Calculated properties

formula, space group, case, functional, result
Cu4ZnAl, Pmmn, (001)-oriented surface, DFT-r2SCAN, meta-GGA (r2SCAN) adsorption energy for *H -0.14 eV; CH3 adsorption energy (r2SCAN) 1.17 eV; r²SCAN adsorption energy difference ΔE_H − ΔE_CH3 -1.31 eV
Ni5AuB4, C2/m, -, DFT-PBEsol, magnetic moment 0.00 μB/atom